Pb<sub>4</sub>SnSe<sub>5</sub> (11-20) surface (space group R-3m, no. 166), slab thickness = 4.3 Å / DFT (PBEsol) / computed smallest direct gap 1.383 eV
corundum-type In<sub>2</sub>O<sub>3</sub> (space group R-3c, no. 167), In-site Ge, 1 out of 12 / DFT (PBE) / substitution energy 0.78 eV